Calculated properties

crystal, symmetry, case, theory, result
C8 Ta1 Ti6 W1, P2/m, -, GFN1-xTB (tight binding), atomic volume 9 Å^3/atom
Ge1 Hf1 O8 Ti2, P422, at 15 GPa, mBJ, computed direct band gap 2.199 eV